| Crystal | Space group | Functional | Result |
|---|---|---|---|
| Al$_3$CHf$_5$ (21$\bar{3}$1) surface | P6$_3$/mcm | r²SCAN | surface energy γ 2.1 J m⁻² |
| NaTlO2 | R-3m | vdW-DF-cx | total magnetic moment per atom 0.0 μ_B/atom |
| AsCa$_2$InN$_4$ | Pmn2$_1$ | HSE | theoretical energy band gap 2.2 eV |
| Au$_2$CuSr$_3$ | Cmcm | r²SCAN+rVV10 | rigidity modulus 20 GPa; modulus of elasticity in tension 51 GPa |
| AlAsO4 | P3121 | r²SCAN0 | theoretical energy band gap 7.7 eV |
| Nb$_2$Si$_6$Ti | C222 | r²SCAN | K$_0$ 173 GPa |
| Hf$_4$N$_2$Zn | Cmcm | r²SCAN | total magnetic moment per atom 0.0 μ_B/atom |
| As$_7$Bi$_8$RhS$_{24}$ | P1 | HSE | theoretical energy band gap 1.4 eV |